Calculated properties

Ga2PbBr6 (#146) (-4.5% biaxial strain in (0001), no Poisson relaxation) was studied in SevenNet-0+D3(BJ) (machine-learned potential), where its frequency of the lowest Γ-point optical mode (negative values denote imaginary frequencies) equals 23.48 cm⁻¹.
Within HSE, HfNiBi (#216) (+3% biaxial strain parallel to (110)) is found to have a frequency of the lowest Γ-point optical mode (negative values denote imaginary frequencies) of 118.6 cm⁻¹.
Within GGA-PBEsol, GeSi7 (#8) (-2.4% biaxial strain parallel to (001)) is found to have a frequency of the lowest Γ-point optical mode (negative values denote imaginary frequencies) of 78.23 cm⁻¹.
Within HSE, RuCuAl (#164) is found to have a frequency of the lowest Γ-point optical mode (negative values denote imaginary frequencies) of 102.9 cm⁻¹.
Within vdW-DF2, In5P2As3 (#119) is found to have a frequency of the lowest Γ-point optical mode (negative values denote imaginary frequencies) of 42.19 cm⁻¹.
Mg6SO3Se2 (#1) (+2% biaxial strain parallel to (100)) was studied in GGA-PBEsol, where its frequency of the lowest Γ-point optical mode (negative values denote imaginary frequencies) equals 67.31 cm⁻¹, its ε∞ (isotropic average) equals 4.549 and its isotropically averaged refractive index n(λ → ∞) equals 2.133.
Within WC, CsFeF6 (#166) (fixed CsOsF6 cell) is found to have a frequency of the lowest Γ-point optical mode (negative values denote imaginary frequencies) of -42.79 cm⁻¹.
YRhIn2 (#63) (+1.6% biaxial strain parallel to (100)) was studied in CHGNet 0.3.0 (machine-learned potential), where its frequency of the lowest Γ-point optical mode (negative values denote imaginary frequencies) equals 41.04 cm⁻¹.
Within GGA-PBEsol, Al2CO (I-42d) (-1% uniaxial strain along [100]) is found to have a frequency of the lowest Γ-point optical mode (negative values denote imaginary frequencies) of 263.2 cm⁻¹, a direction-averaged lattice contribution to the thermal conductivity at room temperature of 44.23 W/m·K, a κL perpendicular to c at room temperature of 42.08 W/m·K, a lattice contribution to the c-axis thermal conductivity at room temperature of 48.55 W/m·K and an isotropic average of the lattice thermal conductivity tensor at room temperature in the absence of isotopic disorder of 44.30 W/m·K.
Within r²SCAN, SnO2 (#61) (+1.5% biaxial strain parallel to (001)) is found to have a frequency of the lowest Γ-point optical mode (negative values denote imaginary frequencies) of 46.72 cm⁻¹.
PbGe4 (#160) was studied in r²SCAN (remark: metallic, and in good metals electrons carry most of the heat; the lattice part leaves out scattering by electrons, so may be too high), where its frequency of the lowest Γ-point optical mode (negative values denote imaginary frequencies) equals 27.24 cm⁻¹ and its κL perpendicular to c at room temperature equals 12.11 W/m·K.
Within CHGNet 0.3.0 (machine-learned potential), PtAu2 (#12) (under uniaxial strain of +2.4% in the [100] direction, other dimensions fixed) is found to have a frequency of the lowest Γ-point optical mode (negative values denote imaginary frequencies) of 15.06 cm⁻¹.
Within PET-OMat-S (machine-learned potential), LuAs2P (#6) is found to have a frequency of the lowest Γ-point optical mode (negative values denote imaginary frequencies) of 71.72 cm⁻¹.
GaPTe2Se2 (P1) was studied in PET-OMAD-S (machine-learned potential) (remark: doubtful: it relaxed to a cell whose proportions differ from the given one's by over 8%), where its frequency of the lowest Γ-point optical mode (negative values denote imaginary frequencies) equals 51.47 cm⁻¹.
cubic MnZrF6 (#225) (+1% biaxial strain in (001), no Poisson relaxation) was studied in r²SCAN, where its frequency of the lowest Γ-point optical mode (negative values denote imaginary frequencies) equals 36.81 cm⁻¹.
FrNa2AsO4 (#121) was studied in GGA-PBEsol, where its frequency of the lowest Γ-point optical mode (negative values denote imaginary frequencies) equals 74.10 cm⁻¹, its ε∞ (isotropic average) equals 2.914, its isotropically averaged refractive index n(λ → ∞) equals 1.707 and its refractive index difference ne − no equals 0.006.